rev-vdW-DF2 run on I-for-Si substitution at one site 2.7 Å below the Si-terminated hexagonal MoSi2(10-11) surface (remark: metastable, as a structure with a displaced host atom lies over 1 eV lower) finished: height of I above the clean surface's top atoms = -2.51 Å, displacement of I from the lattice site = 0.22 Å, distance from I to the nearest Mo = 2.59 Å, distance from I to the nearest Si = 2.83 Å, Bader charge of I = -0.31 e, largest displacement of a host atom = 0.68 Å